{"formula": "O-vacancy defect in amorphous InGaZnO4", "case": "168-atom sample no. 6", "xc": "HISS", "remark": "a learned potential made the glass; not checked against measurements", "thermodynamic (+2/0) level measured downwards from the conduction band minimum, with the site optimized separately for each charge state [eV]": 0.05}